{"compound": "As3Ba3Sr2", "space_group": "#193", "method": "r2SCAN+rVV10", "average volume of barium atoms by Bader partitioning [Å³]": 31.8, "average volume of strontium atoms by Bader partitioning [Å³]": 21.4, "average volume of arsenic atoms by Bader partitioning [Å³]": 43.3}